DFT results

Crystal & Method & Remark & Segregation energy from the energetically most favorable site in bulk rhodium (negative if exothermic) [eV] \\
\hline
GB diffusion of Ru in the Σ5 (310)[001] symmetric tilt GB of fcc Rh & RPBE & the same calculation in r2SCAN missed its lab check; not relaxed in its magnetic state & -0.08 \\